Task: estimate the GAM result for Ca₃TiAl₂O₉ (P-3m1, trigonal).
Answer: formation energy from the elements -2.3 eV per atom

Task: estimate the SOGGA11 result for Rh₄CuNiAl₆ (C2/m, monoclinic).
Answer: formation energy from the elements -0.9 eV per atom

Task: estimate the GGA-PBEsol result for Ga2Al2N3P (Cm).
Answer: formation energy from the elements -0.7 eV per atom

Q: What does SCAN+rVV10 give for ordered Ta₀.₅Nb₀.₅Te₂ (R3m, rhombohedral)?
A: The formation energy from the elements is -0.4 eV per atom.

Task: estimate the DFT-LDA result for LaAlC (Cmcm) (remark: doubtful: it includes the strain energy of another functional's geometry).
Answer: formation energy from the elements -0.2 eV per atom

Task: estimate the GGA-PBEsol result for Sc₂ZnS (Cmcm, orthorhombic).
Answer: formation energy from the elements -1.2 eV per atom

Q: What does GGA-PBEsol give for Zr₃WSe₆ (R-3, rhombohedral)?
A: The formation energy from the elements is -1.1 eV per atom.

Task: estimate the DFT-LDA result for HgS (R3m, rhombohedral).
Answer: formation energy from the elements -0.4 eV per atom
As measured, HgS (phase not stated) has a formation enthalpy of -0.3014 eV/atom (298 K).

Q: What does PET-OMat-S (machine-learned potential) give for SrZnBiSb (I4/mmm)?
A: The formation energy from the elements is -0.5 eV per atom.

Task: estimate the MACE-MPA-0 (machine-learned potential) result for CaRuFeP₂ (I-4m2, tetragonal).
Answer: formation energy from the elements -0.9 eV per atom

Q: What does DFT-LDA give for CuS (C2/m, monoclinic) (remark: doubtful: it relaxed to a cell whose proportions differ from the given one's by over 8%)?
A: The formation energy from the elements is -0.2 eV per atom.
In experiments on CuS (hexagonal, P63/mmc), the formation enthalpy is -53 kJ/mol.

Task: estimate the optB88-vdW result for Ca2Ir4ZnGa3 (P-4m2) (remark: doubtful: it includes the strain energy of another functional's geometry).
Answer: formation energy from the elements -0.6 eV per atom

Q: What does WC give for Ba₂RuFeSe₆ (Fm-3m, cubic) (remark: doubtful: it includes the strain energy of another functional's geometry)?
A: The formation energy from the elements is -0.8 eV per atom.

Task: estimate the MACE-MPA-0+D3(BJ) (machine-learned potential) result for ZnGeO₃ (P2₁/m, monoclinic).
Answer: formation energy from the elements -1.7 eV per atom

Q: What does DFT-LDA give for Cs₂SrTe₂O₈ (R-3m, rhombohedral) (remark: doubtful: it includes the strain energy of another functional's geometry)?
A: The formation energy from the elements is -1.7 eV per atom.

Task: estimate the PET-MAD-S 1.6+D3(BJ) (machine-learned potential) result for C₆H₂Br₄ (P2₁/c, monoclinic).
Answer: formation energy from the elements 0.0 eV per atom

Q: What does DFT-LDA give for Ca2CoO3Br (P4/nmm) (remark: doubtful: it includes the strain energy of another functional's geometry)?
A: The formation energy from the elements is -2.4 eV per atom.

Task: estimate the GGA-PBEsol result for ordered Sn₀.₅Ge₁.₅C₃ (Imm2, orthorhombic).
Answer: formation energy from the elements 0.7 eV per atom

Task: estimate the PET-OMAD-S (machine-learned potential) result for TiW₃ (Immm, orthorhombic).
Answer: formation energy from the elements -0.1 eV per atom

Task: estimate the r2SCAN meta-GGA result for Ru3AgCo3 (R3m) (remark: doubtful).
Answer: formation energy from the elements 0.3 eV per atom

Task: estimate the GGA-PBEsol result for Sr₂ZrPdO₆ (Fm-3m, cubic).
Answer: formation energy from the elements -2.5 eV per atom

Q: What does HSE06 hybrid DFT give for CsMg₃ZnPAs₂ (Pmm2, orthorhombic)?
A: The formation energy from the elements is -0.7 eV per atom.

Q: What does GGA-PBEsol give for Ce₄CuIn₃ (P4/mmm, tetragonal)?
A: The formation energy from the elements is -0.3 eV per atom.

Task: estimate the r2SCAN meta-GGA result for BaAg2MnTe4 (I222).
Answer: formation energy from the elements -0.6 eV per atom